Simulation summary

BiSn2Au6 [C2/c, monoclinic], antimony atom occupying a bismuth lattice site, sublattice concentration 1/4 by r2SCAN+rVV10 -> density of electronic states g(E) within roughly 0.4 eV on either side of the Fermi level 0.352 states/eV per atom
Pt2VSSe5, neutral selenium vacancy (site 5 of 5) in a sheet, vs. pure elements, 27 atoms/cell by r²SCAN -> formation enthalpy 1.4 eV
ScNa2KBr6 [R3, rhombohedral], neutral bromine vacancy (next to 1 Sc), vs. pure elements, 40 atoms/cell by DFT-LDA (remark: doubtful: it includes the strain energy of another functional's geometry) -> formation enthalpy 3.8 eV
orthorhombic SiSe2 [Ibam], W substituting for Si, 1 in 16 by GGA-PBEsol (remark: doubtful: it includes the strain energy of another functional's geometry) -> substitution energy 2.4 eV
CdUO4 [Cmmm, orthorhombic] by N12 -> computed widest band gap in the vicinity of the Fermi level 1.841 eV, computed energy gap between occupied and unoccupied states 1.841 eV
Ga4NP2As [P-4m2, tetragonal], neutral gallium on the arsenic site, 32 atoms/cell by PBEsol+D3(BJ) (remark: doubtful: the moment doesn't fit the electron count, so bands are partly filled on this k-mesh) -> cell spin magnetic moment 0.607 μB, max. atomic spin moment m_s 0.131 μB
HfZr3Pd4Ge4 [Pm] by PET-OMat-S+D3(BJ) (machine-learned potential) -> K_0 160 GPa
CrSrBaO4 [P2_1/m, monoclinic] by HSE -> V/N 17 A^3/atom
AlCu4 [P-3m1, trigonal] by r²SCAN -> V/N 12 A^3/atom
Sr2Pd4P3Sb [P-4m2], Sn substituting for Sb, 1 in 4 by WC -> density of electronic states g(E) within roughly 0.4 eV on either side of the Fermi level 0.502 states/eV per atom
ZnNiPtTi [I-4m2, tetragonal], (1 0 0) face, slab thickness = 5.7 Å by r2SCAN+rVV10 -> density of electronic states g(E) within roughly 0.2 eV on either side of the Fermi level 0.820 states/eV per atom
YbK2CsP2O8 [P-3m1, trigonal], selenium atom occupying an oxygen lattice site (site 1 of 2), sublattice concentration 1/16 by GGA-PBEsol -> substitution energy 3.3 eV